Calculated properties

1. orthorhombic Fe2CoNi (Pmmm): RPBE net magnetic moment μ 1.90 μ_B/atom
2. (110) L10 PtFe surface (P4/mmm), d_slab = 5.7 Å: GGA-PBEsol net magnetic moment μ 1.75 μ_B/atom